Computed values

r2SCAN+rVV10 run on C8H20F6N4O6PRh2 [P-1] finished: magnetic moment = 0.02 Bohr magnetons per atom
r2SCAN meta-GGA run on Y3HfCo8 [R3m] finished: smallest cobalt–cobalt separation d_min = 2.44 angstrom, shortest Hf–Co distance = 2.84 angstrom, shortest Y–Co distance = 2.85 angstrom
r2SCAN shifted to the HSE06 gap run on Sr6FeN5 [P6_3/mcm] finished: ordinary-ray index of refraction at a wavelength of 589 nm = 2.42, c-axis refractive index at 589 nm = 2.47
r2SCAN+rVV10 run on ThSiTe [I4/mmm] finished: bare plasma frequency ωpl = 3.11 eV, r.m.s. Fermi speed = 6.76 ×10⁵ m/s, ρλ = 37.1 ×10⁻¹⁶ Ω m², lowest free-carrier plasma energy = 1.67 eV, highest plasma frequency ωp in any direction = 3.63 eV, resistivity scaling figure of merit ρλ for the best axis = 27.6 ×10⁻¹⁶ Ω m²
r2SCAN+SOC run on Ba3Bi2WO9 [P-3c1] finished: SOC-induced valence-band spin splitting = 0.00 meV, valence-band spin-splitting constant = 0.00 eV Å, spin splitting of the conduction band = 0.00 meV, spin-splitting coefficient α for conduction electrons = 0.00 eV Å
r2SCAN+U run on Cr2Ti4O11 [P-1] finished: energy separation to the next valence band of the same spin = 0.24 eV
r2SCAN meta-GGA run on Rh3Sb [P6_3/mmc] finished: Rh 4d orbital occupancy per atom = 8.3, occupied Rh 4d band center relative to the Fermi level = -2.77 eV, Sb 5s orbital occupancy per atom = 1.5, occupied Sb 5s band center relative to the Fermi level = -10.74 eV, Sb 5p orbital occupancy per atom = 3.1, occupied Sb 5p band center relative to the Fermi level = -5.21 eV
r2SCAN meta-GGA run on Ni3Pt [Pmm2] finished: magnetisation μ0M = 0.66 T, spin polarization at the Fermi level = -73 % [lab value: Ni0.75Pt0.25 (alloy): saturation moment per atom 0.44 μB]